Calculated properties

Q: What does r2SCAN+rVV10 with HSE06 band edges give for Fm-3m LiH(100) on P4/nmm CaHCl(001), fit 2?
A: The band offset VBM(LiH) − VBM(CaHCl) is 2.31 eV and the band offset CBM(LiH) − CBM(CaHCl) is 1.35 eV.

Q: What does r2SCAN+rVV10 with HSE06 band edges give for cubic PbF2(111) covered by tetragonal SrO2(001)?
A: The band offset VBM(SrO2) − VBM(PbF2) is 1.47 eV and the band offset CBM(SrO2) − CBM(PbF2) is 0.745 eV.